| Crystal | Space group | System | Method | Result |
|---|---|---|---|---|
| dimorphite (tetraarsenic trisulfide) | Pnma | - | r2SCAN+rVV10 | formation energy -0.1 eV per atom |
| rhombohedral InBS3 | R-3c | - | HSE06 | calculated E_gap 1.5 eV |
| Be3Ta2N4 | P63/mmc | (0001) surface | r²SCAN | ionization potential 3.2 eV |
| SnSO4 | Pnma | compare: mixture | LDA against the same mixture relaxed again | LDA decomposition energy (compound minus competing-phase mixture) -4 meV atom⁻¹ |